Computed values

HSE06 run on silver telluride Ag3Te2 [P-42_1m, No. 113], (001) surface, 20.5 Å thick layer (remark: doubtful: it includes the strain energy of another functional's geometry) finished: surface energy = 0.21 J/m2
LDA run on scandium indium telluride Sc3In2Te6 [C2/m, No. 12], (010) surface, 12.3 Å thick layer (remark: doubtful: it includes the strain energy of another functional's geometry) finished: surface energy = 0.76 J/m2
PBEsol run on calcium scandium bismuth oxide Ca2ScBiO6 [P2_1/c, No. 14], (010) surface, 11.5 Å thick layer finished: surface energy = 1.23 J/m2
LDA run on Ta7Nb [I4/mmm], (100) surface, 11.6 Å film (remark: doubtful: it includes the strain energy of another functional's geometry) finished: surface energy = 2.83 J/m2
HISS run on YPd2Sn [Fm-3m], (110) surface, 7.1 Å film (remark: doubtful: it includes the strain energy of another functional's geometry) finished: surface energy = 1.12 J/m2
r²SCAN+SOC run on tantalum niobium indium carbide TaNbInC [P-6m2, No. 187], (11-20) surface, 6.3 Å thick layer (remark: doubtful: it includes the strain energy of another functional's geometry) finished: surface energy = 2.31 J/m2
r²SCAN+SOC run on hafnium aluminum arsenide Hf6AlAs2 [P-62m, No. 189], (10-10) surface, 12.5 Å thick layer (remark: doubtful: it includes the strain energy of another functional's geometry) finished: surface energy = 1.82 J/m2
MACE-MPA-0 (machine-learned potential) run on cesium aluminum selenide CsAlSe2 [C2/c, No. 15], (001) surface, 22.2 Å thick layer finished: surface energy = 0.39 J/m2
r²SCAN+rVV10 run on RuAl12 [Im-3], (001) surface, 3.7 Å film finished: surface energy = 1.35 J/m2
LDA run on intermetallic BaRhIrSn2 [I-4m2, No. 119], (100) surface, 8.9 Å thick layer (remark: doubtful: it includes the strain energy of another functional's geometry) finished: surface energy = 1.12 J/m2
PBEsol run on intermetallic TiNb7 [I4/mmm, No. 139], (100) surface, 4.6 Å thick layer finished: surface energy = 2.25 J/m2
LDA run on lithium lutetium nickel germanide LiLuNiGe [F-43m, No. 216], (110) surface, 8.7 Å thick layer (remark: doubtful: it includes the strain energy of another functional's geometry) finished: surface energy = 1.22 J/m2
r2SCAN run on K2CdGeSe4 [I-42m], (100) surface, 4.0 Å film finished: surface energy = 0.26 J/m2
r²SCAN+D3(BJ)-ATM run on PdAuIn4 [P4/mmm], (101) surface, 14.9 Å film finished: surface energy = 0.93 J/m2
PBEsol run on intermetallic MgAu8Ga2 [C2/m, No. 12], (100) surface, 14.2 Å thick layer finished: surface energy = 0.89 J/m2
r2SCAN run on intermetallic Y3ScAg2 [P4/mmm, No. 123], (110) surface, 10.0 Å thick layer finished: surface energy = 1.03 J/m2
PBEsol run on intermetallic RuIr [Pmma, No. 51], (001) surface, 4.7 Å thick layer finished: surface energy = 2.97 J/m2
HSE06 run on V7Cr [I4/mmm], (100) surface, 8.3 Å film (remark: doubtful: it includes the strain energy of another functional's geometry) finished: surface energy = 2.66 J/m2
r2SCAN run on titanium antimonide Ti3Sb [Pm-3m, No. 221], (311) surface, 12.4 Å thick layer (remark: doubtful: it includes the strain energy of another functional's geometry) finished: surface energy = 1.68 J/m2
PBEsol run on magnesium lead tin sulfide MgPbSnS3 [P3m1, No. 156], (11-20) surface, 5.9 Å thick layer finished: surface energy = 0.57 J/m2
PBEsol run on intermetallic LiTaIrAl [F-43m, No. 216], (110) surface, 15.1 Å thick layer finished: surface energy = 2.51 J/m2
PBEsol run on V3W3Mo2 [Immm], (010) surface, 6.5 Å film finished: surface energy = 3.37 J/m2
r2SCAN run on BaV2O6 [P21/c], (010) surface, 10.6 Å film finished: surface energy = 0.63 J/m2
r²SCAN+SOC run on Pt4AgZn5 [P4/mmm], (101) surface, 8.4 Å film (remark: doubtful: it includes the strain energy of another functional's geometry) finished: surface energy = 1.66 J/m2